Q: What does HISS give for NiPt (R3̄m, rhombohedral) (using the CuNi cell parameters)?
A: The computed E_g is 0.00 eV.
Measurements on unstrained Pt0.5Ni0.5 (alloy, disordered fcc, Fm-3m) find a band gap of 0 eV (a metal, no gap).